DFT results

harmonic transition-state theory on rev-vdW-DF2 run on reaction Rh(CH2CHCHCH2)* + O* → Rh(CH2CHCHCH)* + OH* on the Rh(111) surface (remark: this method missed its lab check on barriers) finished: common logarithm of the rate constant of the forward reaction in s⁻¹ per site, at 200 °C and unit coverages = -1.5, common logarithm of the rate constant of the forward reaction in s⁻¹ per site, at 300 °C and unit coverages = 1.0, common logarithm of the rate constant of the forward reaction in s⁻¹ per site, at 400 °C and unit coverages = 2.8, log10 of the reverse reaction rate per site in s⁻¹ at unit coverages and 300 °C = 1.6
harmonic transition-state theory on rev-vdW-DF2 run on splitting of surface-bound Mo(NH3)Br4 into surface-bound Mo(NH3)Br3 and one bromine adatom on the (001) face of beta-Mo2N terminated by molybdenum and nitrogen (remark: this method missed its lab check on barriers; further bonds break past the saddle) finished: base-10 logarithm of the forward reaction rate constant in s⁻¹ at 200 °C = 10.9, base-10 logarithm of the forward reaction rate constant in s⁻¹ at 300 °C = 11.2, base-10 logarithm of the forward reaction rate constant in s⁻¹ at 400 °C = 11.4, log10 of the reverse reaction rate per site in s⁻¹ at unit coverages and 300 °C = 10.4
harmonic transition-state theory on optB88-vdW//rev-vdW-DF2 run on reaction Ni(cyclo[CCHCHCHCH])(Cp)* → Ni(Cp)* + cyclo[CCHCHCHCH]* on Ni/Si-terminated NiSi(111) (remark: the same calculation in rev-vdW-DF2 missed its lab check on barriers; the saddle has no imaginary mode on a rigid slab) finished: base-10 logarithm of the forward reaction rate constant in s⁻¹ at 200 °C = 12.3, base-10 logarithm of the forward reaction rate constant in s⁻¹ at 300 °C = 12.4, base-10 logarithm of the forward reaction rate constant in s⁻¹ at 400 °C = 12.4, log10 of the reverse reaction rate per site in s⁻¹ at unit coverages and 300 °C = 8.8
harmonic transition-state theory on optB88-vdW//rev-vdW-DF2 run on reaction AlH(N(CH3)2)* → AlH* + N(CH3)2* on Al-terminated γ-TiAl(110) (remark: the same calculation in rev-vdW-DF2 missed its lab check on barriers) finished: base-10 logarithm of the forward reaction rate constant in s⁻¹ at 200 °C = 5.6, base-10 logarithm of the forward reaction rate constant in s⁻¹ at 300 °C = 7.0, base-10 logarithm of the forward reaction rate constant in s⁻¹ at 400 °C = 7.9, log10 of the reverse reaction rate per site in s⁻¹ at unit coverages and 300 °C = 8.8
harmonic transition-state theory on RPBE//rev-vdW-DF2 run on the reaction CH3C(O)CHCCHC* + O* → CH2C(O)CHCCHC* + OH* on Ir(111) (remark: the barrier may be too low, as DFT didn't follow the whole path) finished: common logarithm of the rate constant of the forward reaction in s⁻¹ per site, at 200 °C and unit coverages = 0.0, common logarithm of the rate constant of the forward reaction in s⁻¹ per site, at 300 °C and unit coverages = 2.1, common logarithm of the rate constant of the forward reaction in s⁻¹ per site, at 400 °C and unit coverages = 3.5, log10 of the reverse reaction rate per site in s⁻¹ at unit coverages and 300 °C = 6.3
harmonic transition-state theory on optB88-vdW//rev-vdW-DF2 run on SiBrCH3* dissociation to CH3* and SiBr* on the silicon-terminated (021) surface of C49-phase TiSi2 (a < c < b setting) (remark: the same calculation in rev-vdW-DF2 missed its lab check on barriers) finished: base-10 logarithm of the forward reaction rate constant in s⁻¹ at 200 °C = -1.4, base-10 logarithm of the forward reaction rate constant in s⁻¹ at 300 °C = 1.1, base-10 logarithm of the forward reaction rate constant in s⁻¹ at 400 °C = 2.9, log10 of the reverse reaction rate per site in s⁻¹ at unit coverages and 300 °C = -1.8
harmonic transition-state theory on rev-vdW-DF2 run on HCO* → CO* + H* on Al/Ir-terminated IrAl(110) (remark: this method missed its lab check on barriers) finished: base-10 logarithm of the forward reaction rate constant in s⁻¹ at 200 °C = 5.7, base-10 logarithm of the forward reaction rate constant in s⁻¹ at 300 °C = 7.1, base-10 logarithm of the forward reaction rate constant in s⁻¹ at 400 °C = 8.0, log10 of the reverse reaction rate per site in s⁻¹ at unit coverages and 300 °C = -5.0
harmonic transition-state theory on RPBE//rev-vdW-DF2 run on dissociation of adsorbed AlH(acac) into adsorbed AlH and adsorbed acac on Al/Sc-terminated Al3Sc(111), acac: acetylacetonate (remark: DFT didn't follow the whole path) finished: base-10 logarithm of the forward reaction rate constant in s⁻¹ at 200 °C = -3.9, base-10 logarithm of the forward reaction rate constant in s⁻¹ at 300 °C = -1.3, base-10 logarithm of the forward reaction rate constant in s⁻¹ at 400 °C = 0.6, log10 of the reverse reaction rate per site in s⁻¹ at unit coverages and 300 °C = 3.6
harmonic transition-state theory on RPBE//rev-vdW-DF2 run on the reaction CN* → C* + N* on Ni(111) finished: base-10 logarithm of the forward reaction rate constant in s⁻¹ at 200 °C = -7.8, base-10 logarithm of the forward reaction rate constant in s⁻¹ at 300 °C = -4.2, base-10 logarithm of the forward reaction rate constant in s⁻¹ at 400 °C = -1.7, log10 of the reverse reaction rate per site in s⁻¹ at unit coverages and 300 °C = 1.3
harmonic transition-state theory on optB88-vdW//rev-vdW-DF2 run on the reaction Cu(acac)2* + H* → Cu(acac)* + Hacac* on Cu(111), Hacac: acetylacetone (enol), acac: acetylacetonate (remark: the same calculation in rev-vdW-DF2 missed its lab check on barriers; the saddle is only one stage's, and another may be higher; DFT didn't follow the whole path) finished: common logarithm of the rate constant of the forward reaction in s⁻¹ per site, at 200 °C and unit coverages = 5.5, common logarithm of the rate constant of the forward reaction in s⁻¹ per site, at 300 °C and unit coverages = 6.7, common logarithm of the rate constant of the forward reaction in s⁻¹ per site, at 400 °C and unit coverages = 7.6, log10 of the reverse reaction rate per site in s⁻¹ at unit coverages and 300 °C = 6.0
harmonic transition-state theory on r2SCAN+rVV10//rev-vdW-DF2 run on cyclo[C(C(CH3)2)CHCHC(CH3)(O)CHCH]* → cyclo[C(C(CH2)(CH3))CHCHC(CH3)(O)CHCH]* + H* on Ru(10-11) (remark: the same calculation in rev-vdW-DF2 missed its lab check on barriers) finished: base-10 logarithm of the forward reaction rate constant in s⁻¹ at 200 °C = 9.9, base-10 logarithm of the forward reaction rate constant in s⁻¹ at 300 °C = 10.4, base-10 logarithm of the forward reaction rate constant in s⁻¹ at 400 °C = 10.8, log10 of the reverse reaction rate per site in s⁻¹ at unit coverages and 300 °C = 4.5
harmonic transition-state theory on rev-vdW-DF2 run on CH2OH* → HCHO* + H* on Mo(321) (remark: this method missed its lab check on barriers) finished: base-10 logarithm of the forward reaction rate constant in s⁻¹ at 200 °C = 9.0, base-10 logarithm of the forward reaction rate constant in s⁻¹ at 300 °C = 9.7, base-10 logarithm of the forward reaction rate constant in s⁻¹ at 400 °C = 10.1, log10 of the reverse reaction rate per site in s⁻¹ at unit coverages and 300 °C = -1.8
harmonic transition-state theory on optB88-vdW//rev-vdW-DF2 run on WOF* → WF* + O* on W(110) (remark: the same calculation in rev-vdW-DF2 missed its lab check on barriers) finished: base-10 logarithm of the forward reaction rate constant in s⁻¹ at 200 °C = 4.0, base-10 logarithm of the forward reaction rate constant in s⁻¹ at 300 °C = 5.6, base-10 logarithm of the forward reaction rate constant in s⁻¹ at 400 °C = 6.8, log10 of the reverse reaction rate per site in s⁻¹ at unit coverages and 300 °C = 4.6
harmonic transition-state theory on r2SCAN+rVV10//rev-vdW-DF2 run on the reaction Al(CH3)ClF* → Al(CH3)F* + Cl* on Al/Rh-terminated RhAl(110) (remark: the same calculation in rev-vdW-DF2 missed its lab check on barriers) finished: base-10 logarithm of the forward reaction rate constant in s⁻¹ at 200 °C = 10.9, base-10 logarithm of the forward reaction rate constant in s⁻¹ at 300 °C = 11.2, base-10 logarithm of the forward reaction rate constant in s⁻¹ at 400 °C = 11.4, log10 of the reverse reaction rate per site in s⁻¹ at unit coverages and 300 °C = 10.1, log₁₀ of the surface reaction probability per collision from the gas phase at 300 °C = 0.0
harmonic transition-state theory on optB88-vdW//rev-vdW-DF2 run on dissociation step Al(CH3CH(CH3)O)I2_ads → Al(CH3CH(CH3)O)I_ads + I_ads at the Al-terminated (110) facet of Al3Ti (remark: the same calculation in rev-vdW-DF2 missed its lab check on barriers) finished: base-10 logarithm of the forward reaction rate constant in s⁻¹ at 200 °C = 11.0, base-10 logarithm of the forward reaction rate constant in s⁻¹ at 300 °C = 11.3, base-10 logarithm of the forward reaction rate constant in s⁻¹ at 400 °C = 11.4, log10 of the reverse reaction rate per site in s⁻¹ at unit coverages and 300 °C = 12.7, log₁₀ of the surface reaction probability per collision from the gas phase at 300 °C = 0.0
harmonic transition-state theory on optB88-vdW//rev-vdW-DF2 run on surface reaction SiHCl(a) → SiH(a) + Cl(a) on the Si termination of hexagonal MoSi2(10-11) (remark: the same calculation in rev-vdW-DF2 missed its lab check on barriers; the saddle has no imaginary mode on a rigid slab; the surface itself rearranges) finished: base-10 logarithm of the forward reaction rate constant in s⁻¹ at 200 °C = 10.7, base-10 logarithm of the forward reaction rate constant in s⁻¹ at 300 °C = 11.0, base-10 logarithm of the forward reaction rate constant in s⁻¹ at 400 °C = 11.2, log10 of the reverse reaction rate per site in s⁻¹ at unit coverages and 300 °C = 7.7
harmonic transition-state theory on optB88-vdW//rev-vdW-DF2 run on scission of chemisorbed CH2C(CH2)CCH into adsorbed CH2C(CH)CCH and adsorbed H on CsCl-type RuSi(110) with Ru/Si termination (remark: the same calculation in rev-vdW-DF2 missed its lab check on barriers) finished: base-10 logarithm of the forward reaction rate constant in s⁻¹ at 200 °C = 5.0, base-10 logarithm of the forward reaction rate constant in s⁻¹ at 300 °C = 6.6, base-10 logarithm of the forward reaction rate constant in s⁻¹ at 400 °C = 7.7, log10 of the reverse reaction rate per site in s⁻¹ at unit coverages and 300 °C = 8.9
harmonic transition-state theory on r2SCAN+rVV10//rev-vdW-DF2 run on surface reaction CH3CHC(a) → CH2CHC(a) + H(a) on the Si termination of HfSi(210) (unit cell axes b < c < a) (remark: the same calculation in rev-vdW-DF2 missed its lab check on barriers) finished: base-10 logarithm of the forward reaction rate constant in s⁻¹ at 200 °C = 7.3, base-10 logarithm of the forward reaction rate constant in s⁻¹ at 300 °C = 8.1, base-10 logarithm of the forward reaction rate constant in s⁻¹ at 400 °C = 8.8, log10 of the reverse reaction rate per site in s⁻¹ at unit coverages and 300 °C = 8.6
harmonic transition-state theory on optB88-vdW//rev-vdW-DF2 run on Al(C2H5)3* → Al(C2H5)2* + C2H5* on Al-terminated Al3Ta(110) (remark: the same calculation in rev-vdW-DF2 missed its lab check on barriers; it probably has a faster way to split; an earlier saddle may be higher) finished: base-10 logarithm of the forward reaction rate constant in s⁻¹ at 200 °C = 12.8, base-10 logarithm of the forward reaction rate constant in s⁻¹ at 300 °C = 12.9, base-10 logarithm of the forward reaction rate constant in s⁻¹ at 400 °C = 13.0, log10 of the reverse reaction rate per site in s⁻¹ at unit coverages and 300 °C = 11.8, log₁₀ of the surface reaction probability per collision from the gas phase at 300 °C = 0.0
harmonic transition-state theory on r2SCAN+rVV10//rev-vdW-DF2 run on reaction Ni(CH2CHCH2)(Cp)* → Ni(cyclo[CCHCHCHCH])(CH2CHCH2)* + H* on Al/Ni-terminated NiAl(110) precovered with 0.6 Ni(Cp) per nm², 1.64 nm² cell (remark: the same calculation in rev-vdW-DF2 missed its lab check on clean surfaces' barriers; DFT didn't follow the whole path) finished: base-10 logarithm of the forward reaction rate constant in s⁻¹ at 200 °C = 4.3, base-10 logarithm of the forward reaction rate constant in s⁻¹ at 300 °C = 5.7, base-10 logarithm of the forward reaction rate constant in s⁻¹ at 400 °C = 6.7, log10 of the reverse reaction rate per site in s⁻¹ at unit coverages and 300 °C = -3.6, log10 γ (reaction probability per gas-phase collision with the surface, no blocking by the layer, 300 °C) = -4.9
harmonic transition-state theory on r2SCAN+rVV10//rev-vdW-DF2 run on Br* + Si3H8* → HBr* + SiH3SiH2SiH2* on Si-terminated NbSi2(10-12) (remark: the same calculation in rev-vdW-DF2 missed its lab check on barriers; only an estimate, as no saddle converged) finished: common logarithm of the rate constant of the forward reaction in s⁻¹ per site, at 200 °C and unit coverages = -3.6, common logarithm of the rate constant of the forward reaction in s⁻¹ per site, at 300 °C and unit coverages = -0.5, common logarithm of the rate constant of the forward reaction in s⁻¹ per site, at 400 °C and unit coverages = 1.7, log10 of the reverse reaction rate per site in s⁻¹ at unit coverages and 300 °C = 7.9
harmonic transition-state theory on optB88-vdW//rev-vdW-DF2 run on CH2CH* → C2H2* + H* on Al/Co-terminated CoAl(110) (remark: the same calculation in rev-vdW-DF2 missed its lab check on barriers) finished: base-10 logarithm of the forward reaction rate constant in s⁻¹ at 200 °C = 8.6, base-10 logarithm of the forward reaction rate constant in s⁻¹ at 300 °C = 9.4, base-10 logarithm of the forward reaction rate constant in s⁻¹ at 400 °C = 10.0, log10 of the reverse reaction rate per site in s⁻¹ at unit coverages and 300 °C = 2.0
harmonic transition-state theory on r2SCAN+rVV10//rev-vdW-DF2 run on breakdown of Si(CH3)(CHCH2) already adsorbed on Al-terminated θ-CuAl2(001) into co-products SiCH3* and CH2CH* (remark: the same calculation in rev-vdW-DF2 missed its lab check on barriers) finished: base-10 logarithm of the forward reaction rate constant in s⁻¹ at 200 °C = 5.9, base-10 logarithm of the forward reaction rate constant in s⁻¹ at 300 °C = 7.2, base-10 logarithm of the forward reaction rate constant in s⁻¹ at 400 °C = 8.2, log10 of the reverse reaction rate per site in s⁻¹ at unit coverages and 300 °C = 4.2
harmonic transition-state theory on RPBE//rev-vdW-DF2 run on MoO(OH)Cl2* → MoOCl2* + OH* on Si-terminated Mo3Si(110) finished: base-10 logarithm of the forward reaction rate constant in s⁻¹ at 200 °C = 9.8, base-10 logarithm of the forward reaction rate constant in s⁻¹ at 300 °C = 10.4, base-10 logarithm of the forward reaction rate constant in s⁻¹ at 400 °C = 10.8, log10 of the reverse reaction rate per site in s⁻¹ at unit coverages and 300 °C = 7.2